Calculated properties

r²SCAN (on a learned potential's structures, which DFT didn't relax again where its forces were small, with any size correction from that potential's own relaxations) gives CeTh₃O₈ in Pmmm a diffusion barrier of interstitial copper along the most favourable path of 2.17 eV.